DFT results

1. Ru (P63/mmc), adsorbed atomic Br on the (0001) surface, unreconstructed, with the A step (close-packed, with a square microfacet), on the vicinal (01-19) surface with terraces 10.5 Å wide on average, between A and B steps in turn, one Br per 8.1 Å of step, with Br at the step, bonded to 2 Ru of the step's edge: PBEsol (remark: not checked against measurements) E − E(most stable terrace site) -0.16 eV